Computed values

formula, symmetry, theory, remark, thermoelectric power factor S²σ of the paramagnetic phase at 600 K from DMFT [μW/(cm K²)]
Mg2MnAu3Sb3 (magnesium manganese gold antimonide), I-4m2, r2SCAN+DMFT at 600 K with a fixed double counting, sensitive to the assumed scattering, 15.6
V7Fe17Ga4Al4 intermetallic, I4mm, r2SCAN+DMFT at 600 K with a fixed double counting, sensitive to the assumed scattering, 2.1